HI* → H* + I* on F-precovered Ir(111) (13.6 F/nm²), surface cell area 1.03 nm²
functional: rev-vdW-DF2
remark: this method missed its lab check on clean surfaces' barriers; an adsorbed state may be short-lived
activation energy from the adsorbed reactant: 0.25 eV

Mo((CH<sub>3</sub>)<sub>3</sub>CN)2(N(CH<sub>3</sub>)<sub>2</sub>)2* → Mo((CH<sub>3</sub>)<sub>3</sub>CN)2(CH<sub>3</sub>NCH<sub>2</sub>)(N(CH<sub>3</sub>)<sub>2</sub>)* + H* on Mo(321) with 5.4 CH<sub>3</sub>/nm² preadsorbed, surface cell area 1.67 nm²
functional: r2SCAN+rVV10//rev-vdW-DF2
remark: the same calculation in rev-vdW-DF2 missed its lab check on clean surfaces' barriers; the layer rearranges into a higher form than its reference, and a lower one may exist; an adsorbed state may be short-lived; the barrier may be far too high, as the path may not begin at the reactant's lowest pose; the search may have missed a lower arrangement of the layer
activation energy from the adsorbed reactant: 1.10 eV

CF dissociation (CF* → C* + F*) on Ru(0001) with atomic carbon preadsorbed at 3.9 nm⁻², surface cell area 1.02 nm²
functional: RPBE//rev-vdW-DF2
remark: the layer rearranges into a higher form than its reference, and a lower one may exist; the search may have missed a lower arrangement of the layer
activation energy from the adsorbed reactant: 1.48 eV
activation energy of the reverse reaction from the separately adsorbed products: 0.96 eV
ΔE<sub>TS</sub> relative to the clean surface (gas-phase reference for both): 0.91 eV

breakdown of RuH<sub>2</sub>(PF<sub>3</sub>) already adsorbed on Al/Ru-terminated RuAl(110) into RuH<sub>2</sub>* and PF<sub>3</sub>*
functional: r2SCAN+rVV10//rev-vdW-DF2
remark: the same calculation in rev-vdW-DF2 missed its lab check; a ligand is bound by another atom than usual; the saddle has no imaginary mode on a rigid slab; the energy of spin polarization is rev-vdW-DF2's; the slab's lower magnetic state isn't used
activation energy from the adsorbed reactant: 0.19 eV

the reaction Rh(EtCp)(cod)* → Rh(cyclo[C(CHCH3)CHCHCHCH])(cod)* + H* on Rh(100), cod: 1,5-cyclooctadiene
functional: r2SCAN+rVV10//rev-vdW-DF2
remark: the same calculation in rev-vdW-DF2 missed its lab check; an adsorbed state has a lower form, perhaps behind a barrier
activation energy from the adsorbed reactant: 0.18 eV

SiH<sub>3</sub>N(CH<sub>3</sub>)<sub>2</sub>* dissociation to N(CH<sub>3</sub>)<sub>2</sub>* and SiH<sub>3</sub>* on Si-precovered, Si-terminated TaSi<sub>2</sub>(10-12) (11.8 added atoms/nm²), surface cell area 1.53 nm²
functional: RPBE//rev-vdW-DF2
activation energy from the adsorbed reactant: 0.48 eV
activation energy of the reverse reaction from the separately adsorbed products: 1.43 eV
transition-state energy referenced to the vapour-phase reactant: 0.39 eV

reaction AlCl3* → AlCl2* + Cl* on Al-terminated θ-CuAl2(001) precovered with 2.2 acac per nm², 1.83 nm² cell, acac: acetylacetonate
functional: r2SCAN+rVV10//rev-vdW-DF2
remark: the same calculation in rev-vdW-DF2 missed its lab check on clean surfaces' barriers; the surface itself rearranges; the layer rearranges into a lower form than its reference; the saddle has no imaginary mode on a rigid slab; counts from the reactant's rearranged layer; the top may be too high, as its layer is in a higher form than the reactant's
activation energy from the adsorbed reactant: 0.33 eV

the reaction Al(C2H5)2(Cp)* → Al(C2H5)(Cp)* + C2H5* on Al-terminated NiAl(100)
functional: r2SCAN+rVV10//rev-vdW-DF2
remark: the same calculation in rev-vdW-DF2 missed its lab check; an adsorbate's ring lies on the surface, and has nearly left its metal
activation energy from the adsorbed reactant: 0.44 eV

Ni–N bond scission of NiN* to Ni* + N* over the Al termination of Ni<sub>2</sub>Al<sub>3</sub>(10-11)
functional: RPBE//rev-vdW-DF2
remark: the saddle has no imaginary mode on a rigid slab; the saddle is mainly another motion than the bond's breaking; the top lies below the separated reactants or products
activation energy from the adsorbed reactant: -0.02 eV

SiH<sub>3</sub>N(C(CH<sub>3</sub>)(NCH(CH<sub>3</sub>)<sub>2</sub>))(CH(CH<sub>3</sub>)<sub>2</sub>)* decomposition to SiH<sub>3</sub>* and iPr-amd* on NiSi(111) with Ni/Si termination, iPr-amd: N,N'-diisopropylacetamidinate
functional: r2SCAN+rVV10//rev-vdW-DF2
remark: the same calculation in rev-vdW-DF2 missed its lab check; a lower, chelated state may have been missed
activation energy from the adsorbed reactant: 0.79 eV